DFT results

Sn2S3Se (#8), sheet, 2-layer stack by rev-vdW-DF2 -> electron band mass 0.37 m0
Sn2TiSiO8 (#71) by DFT (PBE) -> electron band mass 1.28 m0